Calculated properties

Crystal; Symmetry; System; Theory; Remark; Result
orthorhombic ordered Zr₀.₅Ti₀.₅Si₂(110) surface; F222; 6.4 Å film; DFT-PBEsol; -; electronic DOS in a window of about ±0.2 eV centered on the Fermi energy 0.552 states/eV per atom
In2PAs; P-4m2; neutral In-on-As antisite, 32-atom cell; DFT-PBE; -; "mean outward NN displacement Δr around the defect 0.111 Å; maximum atomic displacement in the host lattice 0.137 Å"
Sn2SSe; -; sheet; DFT-PBEsol; -; "unit cell dimension a 4.126 Å; cell length b 4.219 Å; average nearest-neighbour interatomic distance 2.620 Å; thickness d from the bottommost to the topmost atom 2.775 Å; average distance from Sn to its 3 nearest neighbors 2.753 Å"
InAlPAs; R3m; (11-20) surface, 4.1 Å film; DFT (LDA); -; ionisation energy 5.69 eV
hexagonal TaWTe₄; P6̄m2; neutral Ta-on-W antisite (TaW), 24-atom cell, from the pure elements; r²SCAN+rVV10; doubtful: it includes the strain energy of another functional's geometry; formation energy -0.91 eV
trigonal TaSiC₂; P3m1; In at the Ta position (InTa) (site 1 of 2), under +1.5% of biaxial strain in the (0001) plane (on the ordered crystal's own axes), 1 in 8; DFT-PBE; -; substitution energy 2.11 eV
tetragonal Pd₄Se(001) surface; P4̄2₁c; 8.5 Å film; DFT (r2SCAN); -; "average nearest-neighbour interatomic distance 2.459 Å; slab thickness d between the centres of the outermost atoms 7.031 Å; minimum interatomic distance 2.432 Å"
cubic Na₃AsSe₃; P2₁3; S at the Se position (SSe), 1 in 12; PBEsol0; -; "calculated largest energy gap near the Fermi level 3.675 eV; calculated energy gap between occupied and unoccupied states 3.675 eV"
WSiO4; I-4m2; Sb substituting for W, 1 in 4; HSE06@PBE; -; "calculated largest energy gap near the Fermi level 1.563 eV; calculated energy gap between occupied and unoccupied states 1.513 eV; net μ_spin per cell 1 Bohr magnetons; highest spin moment of any atom 0.591 Bohr magnetons"
monoclinic Ga₆As₅Bi; Cm; -; DFT-PBE; -; calculated energy gap between occupied and unoccupied states 0.000 eV
3R-molybdenum disulphide; R3m; two-dimensional (2D) nanosheet, 3 layers; SevenNet-0+D3(BJ) (machine-learned potential); -; cleavage energy 0.51 J m-2
cubic Fe₈CN; Fm3̄m; neutral N-site vacancy (VN), 40-atom cell; DFT-PBE; -; "mean outward NN displacement Δr around the defect -0.074 Å; maximum atomic displacement in the host lattice 0.074 Å"